DFT results

crystal & symmetry & functional & magnetization M [μB per atom] \\
\hline
Li2B2O3F2 & No. 150 & rev-vdW-DF2 & 0.0 \\
CuYBaTe3 & No. 63 & DFT (PBE) & 0.0 \\
Ta4Hf3C6Cl2 & No. 164 & r2SCAN+rVV10 & 0.0 \\
tetragonal copper manganese arsenide & - & r2SCAN+rVV10 & 0.0 \\